Computed values

Task: estimate the DFT-PBEsol result for a neutral Pt monovacancy (next to 4 Ni and 8 Pt) in NiPdPt6 (space group P4/mmm) (pure-element reservoirs, 32-atom supercell).
Answer: defect formation energy 1.26 eV

Task: estimate the BEEF-vdW result for Sn substituting for Sb (site 2 of 2) in Y5ScSb6 (space group C2/m) (1 in 18) (remark: doubtful: it includes the strain energy of another functional's geometry).
Answer: substitution energy 1.28 eV

Q: What does HSE12s give for the (001) surface of SiSn (space group Fmmm) (16.4 Å film, hydrogen-capped) (remark: doubtful: this k-mesh is coarse for a metal)?
A: The electron affinity is 4.00 eV.

Q: What does EAM (force field) give for Cu4NiCo3 (space group Fmm2)?
A: The transverse speed of sound in a polycrystal is 2.655 km/s and the elastic Debye temperature is 391.7 K.

Q: What does SCAN+rVV10 give for a (100) slab of CuNiCo (space group P4/nmm) (6.2 Å slab) (remark: doubtful: it includes the strain energy of another functional's geometry)?
A: The surface energy is 2.55 J/m2.

Q: What does optB88-vdW give for AuSnTa6 (space group Pm-3)?
A: The density of states within about 0.4 eV of the Fermi level is 1.203 states/eV per atom.

Task: estimate the HSE03 result for a neutral Zr monovacancy in SnZr2 (space group I4/mcm) (simulation box of 24 atoms).
Answer: density of states within about 0.4 eV of the Fermi level 0.542 states/eV per atom

Q: What does SOGGA give for Mg substituting for Co in ZrCo2Si2 (space group I4/mmm) (sublattice concentration 1/10)?
A: The substitution energy is 2.51 eV.

Task: estimate the vdW-DF result for Mg substituting for Ti (site 1 of 3) in Ti5NbC6 (space group P-3m1) (sublattice concentration 1/20).
Answer: density of states within about 0.4 eV of the Fermi level 0.212 states/eV per atom

Task: estimate the rVV10 result for TaW3S7Te (space group P3m1).
Answer: density of states within about 0.4 eV of the Fermi level 0.231 states/eV per atom

Task: estimate the hybrid DFT (HSE06) result for the (11-20) surface of In2AlN3 (space group P-3m1) (9.4 Å film).
Answer: ionization energy 4.87 eV

Task: estimate the HISS result for a neutral vanadium antisite on the Ti site (6-fold site) in VTi3C2 (space group P6_3/mmc) (simulation box of 48 atoms) (remark: doubtful: the cells may differ in a second way, such as a distortion that only some of them made, so their differences needn't come from the stated change).
Answer: density of states within about 0.4 eV of the Fermi level 0.378 states/eV per atom